{"formula": "monoclinic ScNbVMo", "sg": "Pm", "case": "+0.75% [100] uniaxial strain", "xc": "vdW-DF-cx", "density of states within about 0.2 eV of the Fermi level [states/eV per atom]": 1.280, "mean Fermi velocity [10⁵ m/s]": 2.826}